{"compound": "Pu3BiTl3Se8", "space_group": "R-3m", "method": "r2SCAN+rVV10", "mean Bader charge (Tl) [e]": 0.58, "mean Bader charge (Bi) [e]": 1.15, "mean Bader charge (Pu) [e]": 1.76, "mean Bader charge (Se) [e]": -1.02}
{"compound": "TcBiO4F", "space_group": "C2/m", "method": "r²SCAN", "mean Bader charge (Bi) [e]": 2.19, "mean Bader charge (Tc) [e]": 2.41, "mean Bader charge (O) [e]": -0.96, "mean Bader charge (F) [e]": -0.75}